Simulation summary

aqueous cleavage of the Si-O bond of Si(CH3)2(OSi(CH3)3)-OSi(CH3)3 by acid hydrolysis with H3O⁺, 3 additional explicit water molecules, 1 M etchant, direct pathway without adduct formation / B3LYP-D4/C-PCM (remark: this method missed its lab check; the vibrations don't confirm a saddle; probably too high, as the hydronium must stay beside the bond) / ΔG(lower → upper point) at T = 25 °C using the barrier-determining pair from ωB97M-V 98.3 kJ mol⁻¹
H abstraction from N2H4* forming NH2NH* and H* on Ru(0001) functionalized with 1.9 acac per nm², 1.59 nm² cell, acac: acetylacetonate / RPBE//rev-vdW-DF2 (remark: the barrier may be far too high, as the path may not begin at the reactant's lowest pose; the clean surface's cell may differ in width) / TS energy shift, covered minus clean surface, gas-referenced 0.37 eV
(111)-oriented TiN terminated by a full monolayer of fluorine instead of the next plane of nitrogen, aniline adsorbed, at a gas pressure of 10 Pa, in a 0.93 nm² simulation cell / transition-state theory on r2SCAN+rVV10 (remark: not checked against measurements) / log10 θ_eq of the intact molecule at 250 °C, neglecting reactions -7.8
Ru adatom on free-standing single-layer 1H-MoS2 containing three empty S columns about one ring / HSE06+rVV10 on r2SCAN+rVV10 geometries (remark: not checked against measurements; assumes that the spin changes freely; leaving the opening costs more) / trans-sheet penetration energy barrier measured from the as-landed position 1.15 eV
B2 PdAl / DFT (r2SCAN) (remark: not checked against measurements) / ρ₀ × λ, isotropic constant electron mean free path 8.11 ×10⁻¹⁶ Ω m²
bare α-Al2O3(0001), ordered monolayer of the thiol C12H26S (R-SH → RS* + H*, R = dodecyl, H* on a surface anion), 2.56 molecules per nm², 1 per cell / BEEF-vdW on rev-vdW-DF2 geometries (remark: not checked against measurements) / energy of reaction per attached molecule starting from the unfunctionalised substrate and the gas (negative if downhill) -2.01 eV
amorphous In-Ga-Zn-O (In:Ga:Zn = 3:2:1), Ga atom (neighbours O at 1.77, 1.85, 1.87 and 1.89 Å; nearest metal Zn at 2.78 Å; 3.78 Å from the defect) at interstitial H (charge +1; as a hydroxyl; nearest metals In at 2.4 Å, In at 2.6 Å, Ga at 2.6 Å, Ga at 2.6 Å and Zn at 2.7 Å) / HSE06 ΔSCF on r2SCAN geometries (remark: not checked against measurements; a learned potential made the glass; without the cell's charged background, about 0.2 eV higher per unit of positive charge) / core-electron binding energy shift ΔCEBE of Ga 2p from the Ga mean in the defect-free film 0.35 eV
clean m-HfO2(001), surface Hf atom (bonded to 6 O; 0.8 Å below the adsorbate-free surface's top heavy atom) beside intact adsorbed pyridine, 0.95 nm⁻² coverage / r2SCAN on r2SCAN+rVV10 geometries (remark: the surface is metastable, as it has a lower form; a bond of the surface opens) / atoms-in-molecules (AIM) charge on Hf in the ground state 2.64 e / Bader charge on core-ionised Hf, counting the hole's positive charge 2.77 e
an interstitial N2 molecule in amorphous In-Ga oxide (In:Ga = 1:1), Fermi level at the conduction band minimum, against N2 gas / hybrid DFT (HSE06) (remark: a learned potential made the glass; not checked against measurements; without dispersion) / standard deviation σ of ΔE_f(q = 0) over sites adjoining voids 0.51 eV
amorphous In-Ga-Zn-O (In:Ga:Zn = 2:3:1), O atom (neighbours Ga at 1.86 Å (which has 4 O), Ga at 1.87 Å (4 O), Ga at 1.88 Å (3 O); 3.61 Å from the defect) at an O vacancy holding one H (charge 0; as H on metal; the missing O was bonded to 1 In, 1 Ga and 1 Zn; nearest metals In at 1.9 Å, Zn at 2.1 Å, Ga at 2.3 Å, In at 3.3 Å and In at 3.4 Å) / HSE06 on r2SCAN geometries (remark: a learned potential made the glass; it may ionize in a larger cell; this form is never the stable one in HSE06) / s contribution to the local spin moment in the PAW sphere 0.006 electrons / on-site p spin magnetisation within the PAW radius 0.036 electrons
TiSi(210) surface reaction C2H5* → C2H4* + H* (Si-terminated slab, cell edges b < c < a) / r2SCAN+rVV10//rev-vdW-DF2 (remark: not checked against measurements) / surface reaction energy ΔE, each adsorbate in its own cell 0.32 eV
amorphous In-Ga-Zn oxide (In:Ga:Zn = 2:2:1), O atom (bonded to 2 In and 2 Zn; 2.77 Å from the defect) at interstitial H (charge +1; as a hydroxyl; nearest metals Zn at 2.5 Å, Zn at 2.7 Å, Ga at 2.8 Å, In at 2.8 Å and In at 2.9 Å) / HSE06 on r2SCAN geometries (remark: such values missed their lab check; a learned potential made the glass) / ¹⁷O NMR quadrupolar coupling parameter C_Q 2.21 MHz
β-trisilicon tetranitride, argon interstitial, at the energy minimum of the migration path / DFT (r2SCAN) (remark: not checked against measurements) / minimum principal component of the elastic dipole tensor for q = 0 (positive = expansive) -0.7 eV / median of the three elastic dipole tensor eigenvalues for the defect with charge 0 (positive when the crystal tends to expand) 12.6 eV / largest eigenvalue of the defect force-dipole tensor at charge 0 (positive when the defect expands the lattice) 12.6 eV
phosphosilicate glass with one P to eight Si (modelled as Si32P4O74), reaction Si-O + HBr → Si-Br + H-O of one molecule with one Si-O bond, at one 1.62 Å bond picked as typical, with the attacked Si bonded to 4 O, and the leaving O to 2 Si at an angle of 148° to the bond, at the transition state / r2SCAN+rVV10 (remark: the glass is a bond-switching model) / Si(attacked)–O(leaving) distance 1.85 Å / Si(attacked)–Br(molecule) distance 2.61 Å / distance of the transferred hydrogen atom from the molecule's bromine atom 1.95 Å / distance of the transferred hydrogen atom from the leaving oxygen atom 1.04 Å
gas-phase protolysis CoCp2 + HCOOH → Co(HCOO)Cp + CpH / ωB97M-V//ωB97X-D3(BJ) (remark: this method missed its lab check on activation energies; part of the path wasn't followed, so the barrier may be higher) / activation enthalpy at 298 K relative to the separated reactants on the doublet surface 80.4 kJ mol⁻¹
gaseous IrCl3Br⁺, singlet, cation of: bromotrichloroiridium / ωB97X-D3(BJ) / zero-point energy 0.129 eV / harmonic frequency of the softest vibrational mode 64 cm⁻¹ / harmonic wavenumber of the highest-frequency mode 465 cm⁻¹
cyclo[C(CHCH3)CHCHCHCHCH]_ads → cyclo[C(CHCH2)CHCHCHCHCH]_ads + H_ads at the molybdenum (110) surface / harmonic transition-state theory on rev-vdW-DF2 (remark: this method missed its lab check on barriers) / log10 of the rate constant of the forward reaction in s⁻¹ at 200 °C 10.6 / log10 of the rate constant of the forward reaction in s⁻¹ at 300 °C 11.0 / log10 of the rate constant of the forward reaction in s⁻¹ at 400 °C 11.3 / log10 of the reverse rate constant in s⁻¹ at 300 °C, per site at unit coverages 4.3
S substituting for Si at the coincidence interface of Si-terminated CoSi2(111) with bcc Ta(110), one impurity atom per 1.22 nm², near-coincidence match of 5:8 surface cells, in-plane rotation 24.7°, misfit accommodated by straining the tantalum 0.5% and -1.5% / DFT (r2SCAN) (remark: this method missed its lab check; an idealized interface, with no sites tried inside the Ta; the conductor would break within itself first) / Rice-Wang strengthening energy per solute atom (positive = strengthening, negative = embrittling), solute remaining on the Ta surface -2.19 eV / change in the Griffith work of interfacial separation due to the solute (solute on the Ta fracture surface) -0.29 J/m2
iridium (#225), iodine interstitial, lowest-energy site, I coordinated by 6 Ir, I from HI with H2 released / PBEsol on rescaled r2SCAN geometries (remark: not checked against measurements; the small cell strains the interstitial, raising its energy) / dissolution energy neglecting zero-point vibrations 12.71 eV / solution energy including r2SCAN zero-point energy 12.75 eV
platinum film strained to the in-plane lattice constant of monolayer WS2 / r2SCAN+rVV10 / ε = (a_∥ − a_0)/a_0, with a_0 from the film's own fcc (111) 14.2 %
bond-breaking step RhCl(CO)2* → Rh(CO)2* + Cl* on hydrogen-precovered rhodium (111), 11.9 H nm⁻², periodic surface cell of 1.01 square nanometres / RPBE//rev-vdW-DF2 / forward activation barrier from the adsorbed reactant 0.17 eV / E_TS relative to the gas-phase reactant -1.04 eV / TS energy shift, covered minus clean surface, gas-referenced 0.69 eV
Si(001) 2×1 surface without co-adsorbates, reaction Cl* + H* → HCl(g) (recombinative desorption) at neighbouring atoms of two dimers in one row (Si-Cl and Ge-H), 2.36 nm² simulation cell / RPBE//r2SCAN+rVV10 (remark: not checked against measurements; the reference surface relaxed to a lower form) / energy of reaction to the separated products 1.51 eV
Si3Ge (space group P-4m2) in which Al replaces 3.12% of the Ge atoms (3.8×10²⁰ cm⁻³), ordered alloy, periodically repeated neutral dopants, lattice constants fixed at the undoped r2SCAN values, no SOC / TASK on r2SCAN geometries (remark: the same calculation in HSE06 missed its lab check) / conductivity effective mass along c for the undoped host with rigid bands at the same hole concentration 0.293 mₑ / optical effective mass in the plane normal to c of the pure host with the Fermi level rigidly shifted to give the same hole density 0.296 mₑ
SiMe3(NMe2) adsorbed on bare Pd(111), coverage 0.95 per nm², intact / r2SCAN+rVV10 / shortest N_ads–Pd_surf bond distance 2.28 Å / largest-magnitude change in Si-N bond length on adsorption (signed) 0.082 Å / largest-magnitude change in C-N bond length on adsorption (signed) 0.030 Å / largest-magnitude change in Si-C bond length on adsorption (signed) -0.018 Å
gaseous FeCpEt(CO), name: carbonyl(cyclopentadienyl)(ethyl)iron / binary-encounter-Bethe (BEB) theory on Hartree-Fock orbitals with an ωB97M-V threshold (remark: not checked against measurements; Hartree-Fock's electronic state may differ from DFT's; a ground state's spin is unsure) / rate coefficient for ionization by electron impact (Maxwell–Boltzmann distribution, k_BT_e = 2 eV) 1.2e-15 m³/s / rate coefficient for ionization by electron impact (Maxwell–Boltzmann distribution, k_BT_e = 3 eV) 6.3e-15 m³/s / rate coefficient for ionization by electron impact (Maxwell–Boltzmann distribution, k_BT_e = 5 eV) 3.1e-14 m³/s / rate coefficient for ionization by electron impact (Maxwell–Boltzmann distribution, k_BT_e = 10 eV) 1.5e-13 m³/s
gas-phase ion-pair formation e⁻ + Ge(OH)(OiPr) → Ge(OiPr)⁺ + OH⁻ + e⁻ / PBE0-D3(BJ)//ωB97X-D3(BJ) (remark: not checked against measurements) / thermochemical threshold at 0 K 9.14 eV
the reaction MoO2(NH)Cl* → MoO2NCl* + H* on Mo/N-terminated β-Mo2N(001) / harmonic transition-state theory on RPBE//rev-vdW-DF2 / log10 of the reverse rate constant in s⁻¹ at 300 °C, per site at unit coverages 3.9
reaction Zr(Cp)* + H* → Zr* + CpH* on Si-terminated ZrSi2(021) (axes c < a < b) / harmonic transition-state theory on rev-vdW-DF2 (remark: this method missed its lab check on barriers; only an estimate, as no saddle converged) / log₁₀(k_1/s⁻¹), forward step, per site with θ = 1 for each adsorbed reactant, T = 200 °C -25.1 / log₁₀(k_1/s⁻¹), forward step, per site with θ = 1 for each adsorbed reactant, T = 300 °C -18.4 / log₁₀(k_1/s⁻¹), forward step, per site with θ = 1 for each adsorbed reactant, T = 400 °C -13.8 / log10 of the reverse rate constant in s⁻¹ at 300 °C, per site at unit coverages 0.2
rhombohedral trinickel carbide, r2SCAN lattice parameters and atomic positions / hybrid DFT (HSE06) / ballistic-limit conductance per cross-sectional area, current crossing the (0001) plane 0.703 ×10¹⁵ S/m² / ballistic-limit conductance per cross-sectional area, current crossing the (10-10) plane 0.530 ×10¹⁵ S/m² / ballistic-limit conductance per cross-sectional area, current crossing the (11-20) plane 0.527 ×10¹⁵ S/m² / ballistic-limit conductance per cross-sectional area, current crossing the (10-11) plane 0.550 ×10¹⁵ S/m²
Ga-doped polar orthorhombic Hf0.5Zr0.5O2 (Pca2₁) with Ga on 6.25% of cation sites and charge-compensating vacancies on 1.56% of O sites, epitaxial constraint: polar phase (001), biaxial strain -3%, orientation of lowest energy for this phase, 1 SQS, Hf15Zr15Ga2O63 / HSE06 on r2SCAN+rVV10 geometries (remark: not checked against measurements) / highest occupied state relative to that of the polar Pca2_1 film (anion alignment) -0.16 eV / ΔE_C relative to the polar Pca21 film (aligned at the anions) -0.33 eV
NiAl(110) (clean surface), Cl atom (bonded to Si) of intact adsorbed SiH3Cl, 1.08 nm⁻² coverage / r2SCAN ΔSCF on r2SCAN+rVV10 geometries (remark: its lab check passed, but had no case like this; partly dissociated, with a bond stretched by over 18%; at best metastable, as a reacted form is lower) / Cl 2p3/2 BE (vs. E_F, one-point calibration to experiment) 199.03 eV
ligand exchange between [Ge(OH)5]⁻ and H4SiO4 yielding [Ge(H3SiO4)(OH)4]⁻ and H2O in aqueous solution, ligand, in any protonation state: silicate / DLPNO-CCSD(T)/CBS//B3LYP-D4 plus ωB97M-V/SMD solvation with no outer waters (remark: not checked against measurements, and ωB97M-V/SMD's mean absolute error on binding constants is 8.1 log units) / decadic logarithm of K_eq at 25 °C 2.8